## interstitial O near the Al2SiO5/GaN(0001) interface, 1.3 Å into the GaN from interface 2, the N face, (000-1), of GaN against Al2SiO5, bonded to 4 Ga at charge +2, bonded to 3 Ga at charge -2
DFT (r2SCAN) results
remark: one site in one model; includes a wider rearrangement of the stack; the defect moves or rebonds away from this site; its depth differs with its charge; the same calculation in HSE06 missed its lab check
transition level above valence band of GaN (+2/0): 0.90 eV

## amorphous phase of In-Ga-Zn-O with 4:1:1 cation stoichiometry, In atom (bonded to 5 O and 1 H; to 6 O without the defect; 1.89 Å from the defect) at an O vacancy with one H 4.1 Å away (charge -1; as H on metal; the missing O was bonded to 3 In and 1 Ga; the metals nearest to the vacant site are In at 1.6 Å, In at 1.7 Å, In at 2.5 Å, In at 3.3 Å and In at 3.4 Å)
HSE06 on r2SCAN geometries results
remark: such values missed their lab check, which had only other elements; a learned potential made the glass; it may ionize in a larger cell; metals trap two of the electrons, and in HSE06 such forms are almost never as stable as charge +1
quadrupole coupling C_Q of ¹¹⁵In: 126 MHz

## baddeleyite (zirconium(IV) oxide), Nb incorporated on the Zr sublattice, charge -1, spin 1, about C1 symmetry, nucleus: Nb with 7 O at 2.11 to 2.28 Å, part of the defect and with the most spin
PBEsol on HSE06 geometries results
remark: transition-metal guests' couplings missed their lab check; the orbital term is left out, and may be large
axial ⁹³Nb hyperfine coupling b (A∥ = a + 2b): 23.8 MHz

## interstitial H near the interface of amorphous Al2O3 on bixbyite In2O3(001), 4.9 Å into the amorphous Al2O3 from interface 2, bonded to 1 O at charge +1, bonded to 2 Al at charge -1
hybrid DFT (HSE06) results
remark: one site in one model; one charge is only metastable; its depth differs with its charge; this method missed its lab check; includes rebonding
mass-weighted displacement ΔQ between the charge states (+1/-1): 12.8 amu^½ Å

## w-aluminium nitride, Li–Li complex (Li_Al–Li_Al), charge -1, spin 1/2, about C1 symmetry, nucleus: N with 4 Al at 1.89 to 1.90 Å, 2.83 Å from the atom with the most spin
r2SCAN on HSE06 geometries results
remark: the ground state is unsure
quadrupole coupling eQVzz/h of ¹⁴N: 0.14 MHz
net spin on the atom (in its Voronoi cell): 0.029 electrons

## dimer-reconstructed Si0.5Ge0.5(100) bearing OH on Si and H on Ge in all dimers, in an alternating left-right pattern along the row, C atom (in C8H25N4Zr; bonded to 3 H and N; one of 8 alike) of reacted Zr(NMe2)4 (turned into C8H25N4Zr (with H from the slab, on O)), coverage = 0.82/nm2
PBEsol ΔSCF on r2SCAN+rVV10 geometries results
remark: its lab check passed, but had no case like this; one random arrangement of the alloy; other products may be lower
core-level C 1s binding energy (from the vacuum level of the adsorbate-free surface, calibrated to one measured line): 290.25 eV

## (0001) face of β-Si3N4 carrying 6.0 NH2 and 6.0 NH groups per nm², with 2.7 HCl per nm² added, one impact of a neutral 25 eV Ar atom, incident along the normal, on a line that passes 1.67 Å from Cl 1.9 Å above the top and 1.51 Å from H 0.5 Å above the top, slab at 0 K, at the moment of the greatest force on the projectile
RPBE on r2SCAN geometries results
remark: not checked against measurements; one trajectory, not a mean
potential energy (relative to the slab at rest and the projectile far away): 9.95 eV

## amorphous In-Ga oxide (In:Ga = 1:5), Ga atom (bonded to 5 O; 3.51 Å from the defect) at an O vacancy (charge 0; the missing O was bonded to 4 Ga; nearest metals Ga at 1.5 Å, Ga at 2.0 Å, Ga at 2.3 Å, Ga at 2.4 Å and Ga at 3.3 Å)
DFT (r2SCAN) results
remark: such values missed their lab check; a learned potential made the glass
quadrupole coupling C_Q of ⁷¹Ga: -21.7 MHz
field-gradient asymmetry η: 0.72